Ge1 In2 S4 (Pnma, no. 62) was studied in r²SCAN, where its mean on site force constant (In) equals 130 N/m, its mean on site force constant (Ge) equals 87 N/m and its mean on site force constant (S) equals 114 N/m. fergusonite YNbO4 was studied in r²SCAN, where its mean on site force constant (Y) equals 211 N/m, its mean on site force constant (Nb) equals 599 N/m and its mean on site force constant (O) equals 221 N/m. Br1 N1 Sr2 (R-3m, no. 166) was studied in r²SCAN, where its mean on site force constant (Sr) equals 96 N/m, its mean on site force constant (N) equals 85 N/m and its mean on site force constant (Br) equals 46 N/m. CaMg2MnSe4 (calcium magnesium manganese selenide) (I4/mmm, no. 139) was studied in r²SCAN, where its mean on site force constant (Ca) equals 106 N/m, its mean on site force constant (Mg) equals 46 N/m, its mean on site force constant (Mn) equals 56 N/m and its mean on site force constant (Se) equals 87 N/m. Gd2SnI2 (gadolinium tin iodide) (P-3m1, no. 164) was studied in r2SCAN+rVV10, where its mean on site force constant (Gd) equals 93 N/m, its mean on site force constant (Sn) equals 111 N/m and its mean on site force constant (I) equals 48 N/m. Ag1 Se1 Te1 Y1 (P21, no. 4) was studied in r2SCAN+rVV10, where its mean on site force constant (Ag) equals 40 N/m, its mean on site force constant (Y) equals 101 N/m, its mean on site force constant (Te) equals 102 N/m and its mean on site force constant (Se) equals 91 N/m. Cs2LiNbS4 (cesium lithium niobium sulfide) (P-1, no. 2) was studied in r2SCAN+rVV10, where its mean on site force constant (Cs) equals 28 N/m, its mean on site force constant (Li) equals 42 N/m, its mean on site force constant (Nb) equals 428 N/m and its mean on site force constant (S) equals 122 N/m. B4 Cu1 Er2 O10 (P21/c, no. 14) was studied in r²SCAN, where its mean on site force constant (Er) equals 260 N/m, its mean on site force constant (Cu) equals 227 N/m, its mean on site force constant (B) equals 475 N/m and its mean on site force constant (O) equals 347 N/m. Within r²SCAN, Bi2 Br1 O4 Pr1 (P4/mmm, no. 123) is found to have a mean on site force constant (Pr) of 203 N/m, a mean on site force constant (Bi) of 194 N/m, a mean on site force constant (O) of 142 N/m and a mean on site force constant (Br) of 31 N/m. intermetallic CaIn (Pm-3m, no. 221) was studied in r²SCAN, where its mean on site force constant (Ca) equals 59 N/m and its mean on site force constant (In) equals 45 N/m. Ba4Te3S (Pmmm) was studied in r2SCAN+rVV10, where its mean on site force constant (Ba) equals 62 N/m, its mean on site force constant (Te) equals 62 N/m and its mean on site force constant (S) equals 39 N/m. Within r2SCAN+U, Ni3Cr2O8 (nickel chromium oxide) (C2221, no. 20) is found to have a mean on site force constant (Ni) of 191 N/m, a mean on site force constant (Cr) of 648 N/m and a mean on site force constant (O) of 224 N/m. Within r²SCAN, Er3 F5 O2 (Pnma, no. 62) is found to have a mean on site force constant (Er) of 282 N/m, a mean on site force constant (O) of 217 N/m and a mean on site force constant (F) of 109 N/m. B2 Mg1 O6 Si1 (R-3, no. 148) was studied in r²SCAN, where its mean on site force constant (Mg) equals 143 N/m, its mean on site force constant (Si) equals 478 N/m, its mean on site force constant (B) equals 647 N/m and its mean on site force constant (O) equals 403 N/m. B1 N2 Na3 (P21/c, no. 14) was studied in r²SCAN, where its mean on site force constant (Na) equals 57 N/m, its mean on site force constant (B) equals 561 N/m and its mean on site force constant (N) equals 324 N/m. MnSnSe4 (manganese tin selenide) (P2/m, no. 10) was studied in r2SCAN+rVV10, where its mean on site force constant (Mn) equals 153 N/m, its mean on site force constant (Sn) equals 149 N/m and its mean on site force constant (Se) equals 103 N/m. Cs2AgCl3 (Pnma) was studied in r2SCAN+rVV10, where its mean on site force constant (Cs) equals 32 N/m, its mean on site force constant (Ag) equals 44 N/m and its mean on site force constant (Cl) equals 43 N/m. intermetallic In5Bi3 (I4/mcm, no. 140) was studied in r2SCAN+rVV10, where its mean on site force constant (In) equals 33 N/m and its mean on site force constant (Bi) equals 41 N/m. Within r2SCAN+U, CuCoO3 (copper cobalt oxide) (R-3, no. 148) is found to have a mean on site force constant (Cu) of 281 N/m, a mean on site force constant (Co) of 458 N/m and a mean on site force constant (O) of 252 N/m. Within r²SCAN, Zn2SiO4-III is found to have a mean on site force constant (Zn) of 184 N/m, a mean on site force constant (Si) of 736 N/m and a mean on site force constant (O) of 306 N/m. InMo3Se3 (indium molybdenum selenide) (P63/m, no. 176) was studied in r²SCAN, where its mean on site force constant (In) equals 9 N/m, its mean on site force constant (Mo) equals 302 N/m and its mean on site force constant (Se) equals 105 N/m. Within r²SCAN, H3 Li1 O5 S1 (Pna21, no. 33) is found to have a mean on site force constant (Li) of 67 N/m, a mean on site force constant (H) of 202 N/m, a mean on site force constant (S) of 1267 N/m and a mean on site force constant (O) of 429 N/m. Within r²SCAN, Hf4TiC5 (I4/m) is found to have a mean on site force constant (Hf) of 310 N/m, a mean on site force constant (Ti) of 201 N/m and a mean on site force constant (C) of 231 N/m. Ag2 In2 Se1 Te3 (C2, no. 5) was studied in r2SCAN+rVV10, where its mean on site force constant (Ag) equals 50 N/m, its mean on site force constant (In) equals 118 N/m, its mean on site force constant (Te) equals 110 N/m and its mean on site force constant (Se) equals 112 N/m.